Calculated properties

According to PBEsol on rescaled r2SCAN geometries, a single H atom inserted into amorphous Ni50Zr50 (mean across simulation boxes, uncorrected for zero-point motion) (remark: the same calculation in r2SCAN missed its lab check on diffusion barriers; the glass itself settled at a site, which makes this unsure; for H in metallic glasses such barriers are mostly above the measured ones; a learned potential made the glass) has an activation energy of the diffusion coefficient of 0.68 eV.
At the RPBE on rescaled r2SCAN geometries level, an extra C atom in amorphous TaN (in one cell, at the highest saddle of the easiest endless path, with nearby atoms N 1.87, Ta 2.04, Ta 2.05, Ta 2.20 Å away, without zero-point energy) (remark: not checked against measurements; a most stable site has a host atom moved to another place, and a lower one may have been missed; for H in metallic glasses such barriers are mostly above the measured ones; a learned potential made the glass) shows an activation energy of the diffusion coefficient of 3.66 eV.
At the RPBE on rescaled r2SCAN geometries level, a single O atom inserted into amorphous Ta2N (single cell, highest saddle point on the lowest-barrier percolation path, Ta neighbors at 1.92, 1.97 and 2.03 Å, no ZPE correction) (remark: not checked against measurements; a most stable site has a host atom moved to another place, and a lower one may have been missed; for H in metallic glasses such barriers are mostly above the measured ones; a learned potential made the glass) shows an activation energy of the diffusion coefficient of 1.92 eV.
At the RPBE on rescaled r2SCAN geometries level, an extra F atom in amorphous MoN (in one cell, at the highest saddle of the easiest endless path, with nearby atoms Mo 2.06, Mo 2.07, Mo 2.14, N 2.21, N 2.23, N 2.33, Mo 2.51 Å away, without zero-point energy) (remark: not checked against measurements; a most stable site has a host atom moved to another place, and a lower one may have been missed; for H in metallic glasses such barriers are mostly above the measured ones; a learned potential made the glass) shows an activation energy of the diffusion coefficient of 3.14 eV.
According to PBEsol on rescaled r2SCAN geometries, a single H atom inserted into amorphous Pd78Cu6Si16 (single cell, highest saddle point on the lowest-barrier percolation path, Pd neighbors at 1.70, 1.74 and 1.75 Å, no ZPE correction) (remark: the same calculation in r2SCAN missed its lab check on diffusion barriers; a lowest site has an imaginary mode, so a lower one may exist; for H in metallic glasses such barriers are mostly above the measured ones; a learned potential made the glass) has an activation energy of the diffusion coefficient of 0.29 eV.
According to RPBE on rescaled r2SCAN geometries, a single O atom inserted into amorphous Ta50Si20N30 (single cell, highest saddle point on the lowest-barrier percolation path, Ta neighbors at 1.96, 1.96 and 1.97 Å, no ZPE correction) (remark: not checked against measurements; the glass itself settled at a site, which makes this unsure; for H in metallic glasses such barriers are mostly above the measured ones; a learned potential made the glass) has an activation energy of the diffusion coefficient of 2.13 eV.
According to PBEsol on rescaled r2SCAN geometries, a single O atom inserted into amorphous TiN (mean across simulation boxes, uncorrected for zero-point motion) (remark: not checked against measurements; a most stable site has a host atom moved to another place, and a lower one may have been missed; leaves out a cell with no converged saddle; for H in metallic glasses such barriers are mostly above the measured ones; a learned potential made the glass) has an activation energy of the diffusion coefficient of 3.39 eV.
According to PBEsol on rescaled r2SCAN geometries, a single Cl atom inserted into amorphous Ti35Si22N43 (in one cell, at the highest saddle of the easiest endless path, with nearby atoms Ti 2.37, Ti 2.38, N 2.42, N 2.42, Ti 2.44, N 2.49, Ti 2.55 Å away, without zero-point energy) (remark: not checked against measurements; a most stable site has a host atom moved to another place, and a lower one may have been missed; for H in metallic glasses such barriers are mostly above the measured ones; a learned potential made the glass) has an activation energy of the diffusion coefficient of 3.27 eV.